Calculated properties

Hf2N2S in #71 by r2SCAN => F_vib(50 K) 61 meV/atom, F_vib(100 K) 59 meV/atom, F_vib(200 K) 46 meV/atom, F_vib(298 K) 27 meV/atom, F_vib(600 K) -72 meV/atom, F_vib(1000 K) -257 meV/atom
cobalt platinum iridium oxide CoPtIrO6 in #163 by r2SCAN+U => F_vib(50 K) 70 meV/atom, F_vib(100 K) 69 meV/atom, F_vib(200 K) 61 meV/atom, F_vib(298 K) 45 meV/atom, F_vib(600 K) -37 meV/atom, F_vib(1000 K) -200 meV/atom
HfNH in #216 by r2SCAN => F_vib(50 K) 115 meV/atom, F_vib(100 K) 113 meV/atom, F_vib(200 K) 105 meV/atom, F_vib(298 K) 92 meV/atom, F_vib(600 K) 24 meV/atom, F_vib(1000 K) -114 meV/atom
spinel Cu2GeO4 in #141 by r2SCAN => F_vib(50 K) 68 meV/atom, F_vib(100 K) 67 meV/atom, F_vib(200 K) 58 meV/atom, F_vib(298 K) 41 meV/atom, F_vib(600 K) -44 meV/atom, F_vib(1000 K) -213 meV/atom
demicheleite-(I) (BiSI) in Pnma by r2SCAN+rVV10 => F_vib(50 K) 22 meV/atom, F_vib(100 K) 14 meV/atom, F_vib(200 K) -16 meV/atom, F_vib(298 K) -56 meV/atom, F_vib(600 K) -224 meV/atom, F_vib(1000 K) -507 meV/atom
zirconium tin carbide MAX phase by r2SCAN => F_vib(50 K) 47 meV/atom, F_vib(100 K) 44 meV/atom, F_vib(200 K) 30 meV/atom, F_vib(298 K) 6 meV/atom, F_vib(600 K) -106 meV/atom, F_vib(1000 K) -312 meV/atom
zirconium vanadium fluoride ZrVF6 in #225 by r2SCAN+U => F_vib(50 K) 50 meV/atom, F_vib(100 K) 48 meV/atom, F_vib(200 K) 34 meV/atom, F_vib(298 K) 11 meV/atom, F_vib(600 K) -97 meV/atom, F_vib(1000 K) -299 meV/atom
erbium rhodium silicide Er2Rh3Si in #166 by r2SCAN => F_vib(50 K) 28 meV/atom, F_vib(100 K) 23 meV/atom, F_vib(200 K) 1 meV/atom, F_vib(298 K) -32 meV/atom, F_vib(600 K) -176 meV/atom, F_vib(1000 K) -427 meV/atom
LiAsF6·3H2O in P63mc by r2SCAN+rVV10 => F_vib(50 K) 152 meV/atom, F_vib(100 K) 150 meV/atom, F_vib(200 K) 141 meV/atom, F_vib(298 K) 125 meV/atom, F_vib(600 K) 48 meV/atom, F_vib(1000 K) -102 meV/atom
cesium cobalt fluoride CsCoF3 in #12 by r2SCAN+U => F_vib(50 K) 38 meV/atom, F_vib(100 K) 34 meV/atom, F_vib(200 K) 17 meV/atom, F_vib(298 K) -11 meV/atom, F_vib(600 K) -136 meV/atom, F_vib(1000 K) -361 meV/atom
rhombohedral neodymium aluminate by r2SCAN => F_vib(50 K) 72 meV/atom, F_vib(100 K) 71 meV/atom, F_vib(200 K) 63 meV/atom, F_vib(298 K) 48 meV/atom, F_vib(600 K) -31 meV/atom, F_vib(1000 K) -191 meV/atom
In3CuP2S2 in #115 by r2SCAN => F_vib(50 K) 35 meV/atom, F_vib(100 K) 31 meV/atom, F_vib(200 K) 12 meV/atom, F_vib(298 K) -17 meV/atom, F_vib(600 K) -149 meV/atom, F_vib(1000 K) -382 meV/atom
EuFe4Sb12 in Im-3 by r2SCAN => F_vib(50 K) 26 meV/atom, F_vib(100 K) 22 meV/atom, F_vib(200 K) -1 meV/atom, F_vib(298 K) -34 meV/atom, F_vib(600 K) -179 meV/atom, F_vib(1000 K) -432 meV/atom
GaPdTeO6 in #15 by r2SCAN => F_vib(50 K) 73 meV/atom, F_vib(100 K) 72 meV/atom, F_vib(200 K) 65 meV/atom, F_vib(298 K) 51 meV/atom, F_vib(600 K) -26 meV/atom, F_vib(1000 K) -184 meV/atom
LiAlB2O5 in C2/c by r2SCAN => F_vib(50 K) 111 meV/atom, F_vib(100 K) 110 meV/atom, F_vib(200 K) 103 meV/atom, F_vib(298 K) 92 meV/atom, F_vib(600 K) 29 meV/atom, F_vib(1000 K) -103 meV/atom
InGaSeS in P-3m1 by r2SCAN+rVV10 => F_vib(50 K) 31 meV/atom, F_vib(100 K) 26 meV/atom, F_vib(200 K) 5 meV/atom, F_vib(298 K) -26 meV/atom, F_vib(600 K) -166 meV/atom, F_vib(1000 K) -410 meV/atom
CsH2PO2 (cesium hypophosphite) in #62 by r2SCAN => F_vib(50 K) 123 meV/atom, F_vib(100 K) 118 meV/atom, F_vib(200 K) 101 meV/atom, F_vib(298 K) 77 meV/atom, F_vib(600 K) -26 meV/atom, F_vib(1000 K) -207 meV/atom
YMg2Ni9 intermetallic in #166 by r2SCAN => F_vib(50 K) 36 meV/atom, F_vib(100 K) 34 meV/atom, F_vib(200 K) 19 meV/atom, F_vib(298 K) -6 meV/atom, F_vib(600 K) -125 meV/atom, F_vib(1000 K) -342 meV/atom
barium strontium telluride BaSr3Te4 in #221 by r2SCAN+rVV10 => F_vib(50 K) 16 meV/atom, F_vib(100 K) 8 meV/atom, F_vib(200 K) -23 meV/atom, F_vib(298 K) -66 meV/atom, F_vib(600 K) -243 meV/atom, F_vib(1000 K) -537 meV/atom
Mg3P2 (magnesium phosphide) in #206 by r2SCAN => F_vib(50 K) 45 meV/atom, F_vib(100 K) 44 meV/atom, F_vib(200 K) 32 meV/atom, F_vib(298 K) 12 meV/atom, F_vib(600 K) -93 meV/atom, F_vib(1000 K) -289 meV/atom
MgZnS2 in P-4m2 by r2SCAN => F_vib(50 K) 43 meV/atom, F_vib(100 K) 40 meV/atom, F_vib(200 K) 26 meV/atom, F_vib(298 K) 2 meV/atom, F_vib(600 K) -111 meV/atom, F_vib(1000 K) -320 meV/atom
hafnium palladium gallium antimonide Hf2Pd2GaSb in #122 by r2SCAN => F_vib(50 K) 26 meV/atom, F_vib(100 K) 22 meV/atom, F_vib(200 K) 1 meV/atom, F_vib(298 K) -31 meV/atom, F_vib(600 K) -173 meV/atom, F_vib(1000 K) -422 meV/atom
C8H8Cl2CoN2S2 in C2/c by r2SCAN+rVV10 => F_vib(50 K) 184 meV/atom, F_vib(100 K) 182 meV/atom, F_vib(200 K) 175 meV/atom, F_vib(298 K) 163 meV/atom, F_vib(600 K) 104 meV/atom, F_vib(1000 K) -14 meV/atom
Na2Ge2S5 in #63 by r2SCAN => F_vib(50 K) 36 meV/atom, F_vib(100 K) 32 meV/atom, F_vib(200 K) 12 meV/atom, F_vib(298 K) -17 meV/atom, F_vib(600 K) -149 meV/atom, F_vib(1000 K) -383 meV/atom
D88 Zr5Si3 by r2SCAN => F_vib(50 K) 40 meV/atom, F_vib(100 K) 38 meV/atom, F_vib(200 K) 24 meV/atom, F_vib(298 K) 0.0 meV/atom, F_vib(600 K) -114 meV/atom, F_vib(1000 K) -325 meV/atom
magnesium boride Mg2B25 in #118 by r2SCAN => F_vib(50 K) 124 meV/atom, F_vib(100 K) 124 meV/atom, F_vib(200 K) 122 meV/atom, F_vib(298 K) 117 meV/atom, F_vib(600 K) 78 meV/atom, F_vib(1000 K) -21 meV/atom
TiAu4 in I4/m by r2SCAN => F_vib(50 K) 20 meV/atom, F_vib(100 K) 14 meV/atom, F_vib(200 K) -14 meV/atom, F_vib(298 K) -53 meV/atom, F_vib(600 K) -216 meV/atom, F_vib(1000 K) -493 meV/atom
GaGeSe in #166 by r2SCAN+rVV10 => F_vib(50 K) 31 meV/atom, F_vib(100 K) 27 meV/atom, F_vib(200 K) 7 meV/atom, F_vib(298 K) -24 meV/atom, F_vib(600 K) -161 meV/atom, F_vib(1000 K) -402 meV/atom
RhSiTe3 in #148 by r2SCAN+rVV10 => F_vib(50 K) 31 meV/atom, F_vib(100 K) 27 meV/atom, F_vib(200 K) 6 meV/atom, F_vib(298 K) -26 meV/atom, F_vib(600 K) -165 meV/atom, F_vib(1000 K) -409 meV/atom
SrCaMo2O8 in I-4m2 by r2SCAN => F_vib(50 K) 66 meV/atom, F_vib(100 K) 63 meV/atom, F_vib(200 K) 51 meV/atom, F_vib(298 K) 30 meV/atom, F_vib(600 K) -69 meV/atom, F_vib(1000 K) -256 meV/atom
C2H6N4NaO4P in #15 by r2SCAN+rVV10 => F_vib(50 K) 184 meV/atom, F_vib(100 K) 183 meV/atom, F_vib(200 K) 177 meV/atom, F_vib(298 K) 166 meV/atom, F_vib(600 K) 110 meV/atom, F_vib(1000 K) -5 meV/atom
Sr2GaSiP in P21/m by r2SCAN+rVV10 => F_vib(50 K) 30 meV/atom, F_vib(100 K) 26 meV/atom, F_vib(200 K) 5 meV/atom, F_vib(298 K) -26 meV/atom, F_vib(600 K) -165 meV/atom, F_vib(1000 K) -408 meV/atom